Calculated properties

triclinic Sn<sub>2</sub>GeSSe<sub>5</sub> in P1, neutral Se-on-Ge antisite defect, 36-atom cell by PBE+D3(BJ) → calculated maximum bandgap in the neighbourhood of the Fermi energy 0.307 eV, calculated energy gap between occupied and unoccupied states 0.307 eV